Crystal & Symmetry & Method & Remark & Formation energy from the elements [eV atom⁻¹] \\
\hline
Sc4Pd4SnPb & P4/mbm & MACE-MPA-0 (machine-learned potential) & - & -0.8 \\
AcLaTl2Te3Se & P1 & r2SCAN & - & -1.4 \\
C3H3BrN2S3 & P21/m & LDA & doubtful: it includes the strain energy of another functional's geometry & 0.0 \\
PbSn4ZnSe6 & P2/m & PBEsol & - & -0.4 \\
CdHg2S3 & Cc & GAM & - & -0.2 \\
ordered GaP0.5Sb0.5 & Pmc21 & LDA & doubtful: it includes the strain energy of another functional's geometry & -0.2 \\
BaSrSc4O8 & F-43m & r2SCAN & - & -3.6 \\
Fe6ZnGe & P4/mmm & PBEsol & - & -0.1 \\
MnZn3S2Te2 & R-3m & PET-OMat-S (machine-learned potential) & - & -0.3 \\
W3MoS6Se2 & P3m1 & r2SCAN & doubtful: it includes the strain energy of another functional's geometry & -0.9 \\
SrHg2Sn2 & P21/m & PBEsol & - & -0.4 \\
MgMn2SeTe2 & Immm & WC & not the ground state; doubtful: it includes the strain energy of another functional's geometry & -0.4 \\
In2Sn5 & R-3m & MS-PBEl & doubtful: it includes the strain energy of another functional's geometry & 0.0 \\
CH3Cl & Cmc21 & r2SCAN+D3(BJ) & - & -0.3 \\
LiRuSe3 & R-3 & r2SCAN+rVV10 & doubtful: it includes the strain energy of another functional's geometry & -0.5 \\
PbHSeBr & P63mc & revTPSS & - & -0.4 \\
C12H24N2S2 & P-1 & PBEsol+D3(BJ) & doubtful: it includes the strain energy of another functional's geometry & -0.2 \\
SnSc2Se2Te2 & P1 & SevenNet-0+D3(BJ) (machine-learned potential) & - & -1.1 \\
MgSiN2 & P-6m2 & LDA & - & 0.1 \\
In4N2AsSb & Pmm2 & HSE06 & - & 0.2 \\
TaCo3Al2 & P4/mmm & LDA & - & -0.5 \\
ordered GaAs0.875Sb0.125 & I-42m & MACE-MPA-0 (machine-learned potential) & - & -0.3 \\
CuZr & Pm-3m & r2SCAN & - & -0.1 \\
ZnTaNbSb3 & I212121 & PBEsol & - & -0.2 \\